Bi1 Lu1 O3 [C2/c], O self-interstitial / r2SCAN with HSE06 band edges / transition level (2+/0) above Ev 0.83 eV / transition level (2+/0) below Ec 3.27 eV / transition level (0/2-) above Ev 1.75 eV / transition level (0/2-) below Ec 2.35 eV
(010) Ba1 Cu1 Se3 Y1 surface [Cmcm], terminated by Ba over 2 Se / r2SCAN+rVV10 / calculated surface bandgap Eg 1.03 eV
(011) Cu1 Er1 S3 Sr1 surface [Cmcm], terminated by Cu over S, from the bulk band edges / r2SCAN (remark: 4f levels left out) / ionisation energy 5.48 eV
GdxSc1−xAlO3 (x = 0.875) [Pnma], substitutionally disordered alloy / r2SCAN / mean atomic volume 10.3 Å³ per atom